Compound & System & Theory & Remark & Result \\
\hline
a-TiO$_2$ with a surface OH coverage of 4.1 per nm² & MoCl5 adsorbed on a full inhibitor layer of 3-hexyne (bound by hexyne + H* → C6H11*; 2.7 per nm²), less one molecule per cell,, slab cell with a surface area of 1.46 nm² & r2SCAN+rVV10 & one patch of a glass that a learned potential made & shortest distance from the molecule's Cl to the surface's Ti 2.65 Å; shortest distance from the molecule's Mo to an inhibitor's C 2.38 Å; height of the precursor's Mo above the undisturbed layer's top heavy atom -1.1 Å; net Bader charge of the adsorbed molecule -0.61 e \\
bare TiN(100) & MoCl5 adsorbed on a full inhibitor layer of pyrrole (bound by pyrrole → C4H4N* + ½ H2; 3.9 per nm²), less one molecule per cell,, 1.78 nm² cell & r2SCAN+rVV10 & - & shortest distance from the molecule's Cl to the surface's Ti 2.42 Å; height of the precursor's Mo above the undisturbed layer's top heavy atom -0.5 Å; net Bader charge of the adsorbed molecule -1.27 e \\